DFT-r2SCAN run on Rh4SnSi3 [Pm] finished: mean Bader basin volume (Rh) = 17.3 Å³, mean Bader basin volume (Sn) = 16.1 Å³, mean Bader basin volume (Si) = 11.6 Å³
r2SCAN+rVV10 run on C4H8AgNO2S [P212121] finished: mean Bader basin volume (Ag) = 21.8 Å³, mean Bader basin volume (C) = 7.5 Å³, mean Bader basin volume (O) = 15.7 Å³, mean Bader basin volume (N) = 12.0 Å³, mean Bader basin volume (H) = 5.1 Å³, mean Bader basin volume (S) = 23.6 Å³
DFT-r2SCAN run on triclinic WO3 [P-1] finished: mean Bader basin volume (W) = 9.0 Å³, mean Bader basin volume (O) = 14.6 Å³
r2SCAN+rVV10 run on Fr2RbTlBr6 [Fm-3m] finished: mean Bader basin volume (Fr) = 49.9 Å³, mean Bader basin volume (Rb) = 25.4 Å³, mean Bader basin volume (Tl) = 18.7 Å³, mean Bader basin volume (Br) = 43.5 Å³
r2SCAN+rVV10 run on C12H20N6O8S2Zn [C2/m] finished: mean Bader basin volume (Zn) = 8.8 Å³, mean Bader basin volume (C) = 9.9 Å³, mean Bader basin volume (O) = 16.7 Å³, mean Bader basin volume (N) = 12.2 Å³, mean Bader basin volume (H) = 4.3 Å³, mean Bader basin volume (S) = 32.0 Å³
r2SCAN+rVV10 run on BiInSnBr6 [P-31c] finished: mean Bader basin volume (Bi) = 22.2 Å³, mean Bader basin volume (In) = 30.9 Å³, mean Bader basin volume (Sn) = 23.7 Å³, mean Bader basin volume (Br) = 41.1 Å³
DFT-r2SCAN run on BaMg4 [I4/mmm] finished: mean Bader basin volume (Ba) = 31.8 Å³, mean Bader basin volume (Mg) = 29.6 Å³
DFT-r2SCAN run on Hf2WPd [P4/mmm] finished: mean Bader basin volume (Hf) = 14.2 Å³, mean Bader basin volume (W) = 22.4 Å³, mean Bader basin volume (Pd) = 21.8 Å³
DFT-r2SCAN run on InTiS2 [R-3m] finished: mean Bader basin volume (In) = 28.4 Å³, mean Bader basin volume (Ti) = 8.8 Å³, mean Bader basin volume (S) = 24.1 Å³
DFT-r2SCAN run on SrPt3Ge [P4/nmm] finished: mean Bader basin volume (Sr) = 16.7 Å³, mean Bader basin volume (Pt) = 21.8 Å³, mean Bader basin volume (Ge) = 14.5 Å³
r2SCAN+rVV10 run on La5Al2Se2 [Cmce] finished: mean Bader basin volume (La) = 26.3 Å³, mean Bader basin volume (Al) = 31.8 Å³, mean Bader basin volume (Se) = 32.6 Å³
DFT-r2SCAN run on CaLaCu2 [P21/m] finished: mean Bader basin volume (Ca) = 16.1 Å³, mean Bader basin volume (La) = 27.3 Å³, mean Bader basin volume (Cu) = 27.2 Å³
DFT-r2SCAN run on Mo2CoNi [Pmmm] finished: mean Bader basin volume (Mo) = 13.9 Å³, mean Bader basin volume (Co) = 11.9 Å³, mean Bader basin volume (Ni) = 12.2 Å³
DFT-r2SCAN run on Ba2SnTaO6 [I4/m] finished: mean Bader basin volume (Ba) = 22.6 Å³, mean Bader basin volume (Sn) = 13.1 Å³, mean Bader basin volume (Ta) = 9.0 Å³, mean Bader basin volume (O) = 13.7 Å³
r2SCAN+rVV10 run on KYP2Se6 [P212121] finished: mean Bader basin volume (K) = 23.5 Å³, mean Bader basin volume (Y) = 15.5 Å³, mean Bader basin volume (P) = 14.9 Å³, mean Bader basin volume (Se) = 33.2 Å³
DFT-r2SCAN run on V2IrN [R-3m] finished: mean Bader basin volume (V) = 8.4 Å³, mean Bader basin volume (Ir) = 19.0 Å³, mean Bader basin volume (N) = 9.1 Å³
DFT-r2SCAN run on FrBeF3 [Pnma] finished: mean Bader basin volume (Fr) = 40.9 Å³, mean Bader basin volume (Be) = 1.3 Å³, mean Bader basin volume (F) = 16.9 Å³
DFT-r2SCAN run on Zr3PdZn2 [P4mm] finished: mean Bader basin volume (Zr) = 17.5 Å³, mean Bader basin volume (Pd) = 20.6 Å³, mean Bader basin volume (Zn) = 18.6 Å³
DFT-r2SCAN run on VCrMnGa [F-43m] finished: mean Bader basin volume (V) = 11.3 Å³, mean Bader basin volume (Cr) = 12.4 Å³, mean Bader basin volume (Mn) = 13.5 Å³, mean Bader basin volume (Ga) = 14.8 Å³
DFT-r2SCAN run on La6RuPt2 [P21/c] finished: mean Bader basin volume (La) = 30.0 Å³, mean Bader basin volume (Ru) = 29.1 Å³, mean Bader basin volume (Pt) = 36.2 Å³
DFT-r2SCAN run on YNiAs [P-6m2] finished: mean Bader basin volume (Y) = 15.1 Å³, mean Bader basin volume (Ni) = 16.7 Å³, mean Bader basin volume (As) = 22.9 Å³
DFT-r2SCAN run on Hf2TcRu [Fm-3m] finished: mean Bader basin volume (Hf) = 13.1 Å³, mean Bader basin volume (Tc) = 20.6 Å³, mean Bader basin volume (Ru) = 21.1 Å³
DFT-r2SCAN run on Y4CuSe3 [I4/mmm] finished: mean Bader basin volume (Y) = 16.4 Å³, mean Bader basin volume (Cu) = 31.2 Å³, mean Bader basin volume (Se) = 31.3 Å³
r2SCAN+rVV10 run on Ba6GaI5 [C2/m] finished: mean Bader basin volume (Ba) = 32.4 Å³, mean Bader basin volume (Ga) = 55.4 Å³, mean Bader basin volume (I) = 52.6 Å³
r2SCAN+rVV10 run on C12H11ClN4O2Pd [C2/m] finished: mean Bader basin volume (Pd) = 17.5 Å³, mean Bader basin volume (C) = 9.8 Å³, mean Bader basin volume (O) = 15.6 Å³, mean Bader basin volume (N) = 10.9 Å³, mean Bader basin volume (H) = 5.5 Å³, mean Bader basin volume (Cl) = 36.6 Å³
DFT-r2SCAN run on V6MnAl [Amm2] finished: mean Bader basin volume (V) = 12.7 Å³, mean Bader basin volume (Mn) = 15.7 Å³, mean Bader basin volume (Al) = 14.0 Å³
DFT-r2SCAN run on Pa6NpN12 [R-3] finished: mean Bader basin volume (Pa) = 16.4 Å³, mean Bader basin volume (Np) = 15.2 Å³, mean Bader basin volume (N) = 13.4 Å³
r2SCAN+rVV10 run on BaSbP [P21/m] finished: mean Bader basin volume (Ba) = 27.6 Å³, mean Bader basin volume (Sb) = 36.1 Å³, mean Bader basin volume (P) = 27.8 Å³
r2SCAN+rVV10 run on Ag2Te2Se3 [P-1] finished: mean Bader basin volume (Ag) = 20.4 Å³, mean Bader basin volume (Te) = 29.9 Å³, mean Bader basin volume (Se) = 25.6 Å³
DFT-r2SCAN run on BaSn2O3 [Pnna] finished: mean Bader basin volume (Ba) = 26.1 Å³, mean Bader basin volume (Sn) = 25.4 Å³, mean Bader basin volume (O) = 16.3 Å³
DFT-r2SCAN run on Ba4Hg3In [I4/mmm] finished: mean Bader basin volume (Ba) = 30.9 Å³, mean Bader basin volume (Hg) = 41.9 Å³, mean Bader basin volume (In) = 45.8 Å³
DFT-r2SCAN run on La3Pd4Ga2 [C2/m] finished: mean Bader basin volume (La) = 23.1 Å³, mean Bader basin volume (Pd) = 22.8 Å³, mean Bader basin volume (Ga) = 19.7 Å³